According to r2SCAN, a neutral Cu-site vacancy (site 2 of 4) in Au3Cu4InSn8 in No. 156 (supercell size: 48 atoms) has a DOS within ~0.4 eV of EF of 0.401 states/eV per atom.

At the HSE06+D3(BJ) level, a neutral S vacancy (site 3 of 4) in NbW2MoS8 in Imm2 (24-atom cell) shows a DOS within ~0.4 eV of EF of 0.233 states/eV per atom.

At the PBEsol level, a neutral Te-on-Sb antisite in AuSbTe2 in Cmmm (32-atom cell) shows a DOS within ~0.4 eV of EF of 0.478 states/eV per atom.

At the SOGGA level, a neutral Nb-site vacancy (next to 1 Ir, 12 Mn and 3 Nb) in Nb3Mn8Ir in No. 156 (supercell size: 36 atoms) shows a DOS within ~0.4 eV of EF of 1.257 states/eV per atom.

According to WC, Au3AgZn4 in No. 166 has a DOS within ~0.4 eV of EF of 0.236 states/eV per atom.

At the HSE06+D3(BJ) level, a neutral Pt-site vacancy (site 2 of 5) in Pt5S4Se5Te in No. 156 (supercell size: 45 atoms) shows a DOS within ~0.4 eV of EF of 0.216 states/eV per atom.

According to PBEsol, C-site Ge (next to 1 Ti and 3 W) in WTiSiC3 in No. 156 (1-in-12 replacement) has a DOS within ~0.4 eV of EF of 0.344 states/eV per atom.

According to r2SCAN, Mg-site Li in MgPt3 in No. 65 (1-in-8 replacement) has a DOS within ~0.4 eV of EF of 0.645 states/eV per atom.

According to HSE12s, La-site Gd in La3Pt2In3 in No. 189 (1-in-9 replacement) has a DOS within ~0.4 eV of EF of 0.531 states/eV per atom, a spin polarization around the Fermi energy of -0.67 %, a total magnetic moment per cell of 7.332 μB and a largest local magnetic moment (spin contribution) of 7.152 μB.

According to HSE06, Rh3CoNi3Al7 in No. 1 has a DOS within ~0.4 eV of EF of 0.349 states/eV per atom.

At the OFR2 level, Yb-site Sc in cubic Laves phase YbIr2 (1-in-8 replacement) shows a DOS within ~0.4 eV of EF of 0.770 states/eV per atom.

According to vdW-DF3-opt2, SnSi4Ge5 in No. 160 has a DOS within ~0.4 eV of EF of 0.077 states/eV per atom.

At the r2SCAN+rVV10 level, As-site Ge in Zr6FeAs2 in No. 157 (1-in-6 replacement) shows a DOS within ~0.4 eV of EF of 0.884 states/eV per atom.

According to PBEsol, Mg5NiRh5P in P1 (far pair) has a DOS within ~0.4 eV of EF of 0.326 states/eV per atom.

According to r2SCAN, a neutral Yb-site vacancy in YbPb in No. 123 (supercell size: 32 atoms) (remark: doubtful) has a DOS within ~0.4 eV of EF of 4.494 states/eV per atom.

According to r2SCAN+SOC, Sr-site Ca in SrPtPd2As in No. 12 (1-in-6 replacement) has a DOS within ~0.4 eV of EF of 0.444 states/eV per atom.